First-principles data

Formula	Space group	Theory	Result	measured
Ti7NiC5	#63	r2SCAN meta-GGA	unscreened plasma energy of the conduction electrons 2.68 eV; minimum unscreened ħω_p over polarizations 1.35 eV; lowest plasmon energy ħω_pl 11.83 eV; αs (opaque sample) 47 %; visible light transmittance of a 10 nm film 25 %; spectral width of the hyperbolic regime 0.00 eV	-
beta-ditantalum hydride	-	r2SCAN meta-GGA	reflectance at 450 nm 48 %; reflectance at 550 nm 50 %; reflectance at 633 nm 49 %; reflectance at 650 nm 49 %	-
CaLa2Cu9	R-3m	r2SCAN meta-GGA	Im ε_inter at ħω = 3 eV 9.2; Im ε_inter at ħω = 5 eV 6.2	-
hexagonal Mn3Ge	#194	r2SCAN meta-GGA	plasma energy 3.01 eV; RMS Fermi velocity 2.84 ×10⁵ m/s; product of resistivity and mean free path 16.6 ×10⁻¹⁶ Ω m²; lowest Drude plasma frequency 2.95 eV; Drude plasma energy (maximum over directions) 3.11 eV; electrical resistivity times electron mean free path (ρ·λ) for transport along the best axis 15.5 ×10⁻¹⁶ Ω m²	-
C4H4BrN2NaO3	#15	r²SCAN+rVV10	shear modulus 11.0 GPa; Young's modulus of elasticity 28.5 GPa; negative ratio of transverse to axial strain 0.30; ρ 2.27 g cm⁻³; hydrostatic bulk modulus 21.3 GPa; universal anisotropy factor AU 1.4	-
PuICl6	#12	r²SCAN+rVV10	V/N 35.8 Å³ per atom	-
Ba2CaPd4Bi3	#115	r²SCAN+rVV10	plasma energy 3.06 eV; RMS Fermi velocity 4.36 ×10⁵ m/s; product of resistivity and mean free path 24.3 ×10⁻¹⁶ Ω m²; lowest Drude plasma frequency 2.19 eV; Drude plasma energy (maximum over directions) 3.41 eV; electrical resistivity times electron mean free path (ρ·λ) for transport along the best axis 19.1 ×10⁻¹⁶ Ω m²	-
Cu2Au4Ge	Cmmm	r2SCAN meta-GGA	lightness in the CIE L*a*b* color space 85; CIELAB a* 1; b* (CIELAB color) 9; C* 9	-
BiSc6S4	Cmcm	r2SCAN meta-GGA	spectral position of the reflectivity minimum 410 nm; dip reflectance 22 %	-
Co2ZnIn5	#84	r2SCAN meta-GGA	worst-axis ρ0λ 83.1 ×10⁻¹⁶ Ω m²; spin polarization of the current 99 %	-
K4La3YTe8	R-3m	r²SCAN+rVV10	E_above_hull 5 meV/atom; cohesive energy per atom 4.27 eV per atom; ρ 4.65 g cm⁻³; ΔEf with SOC -1.714 eV per atom	-
ScHBrCl	#186	r²SCAN+rVV10 shifted to the HSE06 gap	photon energy hν at the 1 per micron onset of direct absorption 3.95 eV; theoretical absorption onset energy minus bandgap 0.10 eV; photon energy hν at the 10 per micron onset of direct absorption 4.03 eV; α at 589 nm (direct transitions only) 0.00 per μm; ideal solar cell efficiency for a 0.5 μm thick absorber with direct absorption only 0.0 %	-
KNaThF6	#147	r2SCAN meta-GGA	shear modulus 19.8 GPa; Young's modulus of elasticity 51.8 GPa; negative ratio of transverse to axial strain 0.31; ρ 5.03 g cm⁻³; hydrostatic bulk modulus 45.2 GPa; universal anisotropy factor AU 0.18	density = 4.985 g/cm³ (direct density measurement)
Cu2ZnSiSe2S2	#42	r2SCAN meta-GGA	elastic stiffness constant C11 128 GPa; elastic stiffness constant C12 39.5 GPa; elastic stiffness constant C13 64.3 GPa; elastic stiffness constant C22 143 GPa; elastic stiffness constant C23 63.2 GPa; elastic stiffness constant C33 108 GPa	-
Sc4Zn3Ge	#166	r2SCAN meta-GGA	occupation n_3d per Sc atom 2.1; mean energy of the filled scandium 3d states measured from the Fermi level -1.73 eV; occupation n_3d per Zn atom 9.9; mean energy of the filled zinc 3d states measured from the Fermi level -7.39 eV; occupation n_4s per Ge atom 1.5; mean energy of the filled germanium 4s states measured from the Fermi level -9.04 eV	-
LaPtCu4	#216	r2SCAN meta-GGA	occupation n_3d per Cu atom 9.7; mean energy of the filled copper 3d states measured from the Fermi level -3.11 eV	-